Computed values

| Compound | Symmetry | System | Functional | Theoretical E_gap [eV] | measured |
|---|---|---|---|---|---|
| BaMgNi5P2 | P4/mmm | -0.5% uniaxial strain along [110] | DFT-PBEsol | 0.00 | - |
| intermetallic FePt3Cu2 | P4/mmm, tetragonal | - | DFT (LDA) | 0.00 | - |
| LaInGeN2O2 | P3m1, trigonal | same cell size and shape as LaYGeN2O2 | DD-RSH-CAM | 2.12 | - |
| phenacite-type Ge3N4 | - | (11-20) in-plane biaxial strain of +1% | DFT-PBEsol | 2.03 | - |
| HfTiPtS6 (hafnium titanium platinum sulfide) | Cm, monoclinic | - | DFT (LDA) | 0.64 | - |
| TiMoReSe6 (titanium molybdenum rhenium selenide) | Cm, monoclinic | (010) in-plane biaxial strain of -3.6% | vdW-DF3-opt1 | 0.00 | - |
| LaZr2Ir2 | I4/mmm | - | DFT (r2SCAN) | 0.00 | - |
| orthorhombic tridymite (SiO2) | C2221, orthorhombic | -1% strain applied along the [100] axis | HSEsol | 7.38 | unstrained SiO2 (phase not stated): band gap = 9.0 eV (indirect) |